Simulation summary

ordered MoS0.75Se1.25 (space group P3m1) / GFN1-xTB (tight binding) (remark: doubtful: it relaxed to a cell whose proportions differ from the given one's by over 8%) / calculated lowest direct bandgap 0.817 eV
ordered Sn0.5Ge0.5N (space group Ima2), -2.25% isotropic strain within the (001) plane / PBE0@PBE / calculated lowest direct bandgap 2.650 eV